Computed values

[r²SCAN] monoclinic KAgZnSiO4 (Pc), (010) surface: ionization potential = 5.1 eV
[HSE] Bi3SbS6 (Cm): computed min. direct gap = 1.88 eV
[r²SCAN] orthorhombic Ni3Ir2Zn4GeSb (Cmmm): computed VBM–CBM gap = 0.0 eV
[r²SCAN] orthorhombic Y2BiN (Cmcm): atomic volume = 24 Å^3/atom
[r²SCAN+U] monoclinic Tl2W3O12 (C2/c): atomic volume = 14 Å^3/atom
[r²SCAN] monoclinic Ta30N49 (Cm): incompressibility = 251 GPa
[r²SCAN+D4] monoclinic Sb2AsSe (Cm): incompressibility = 41 GPa
[r²SCAN+D4] cubic ErCl2 (F-43m), (100) surface: electron work function = 2.5 eV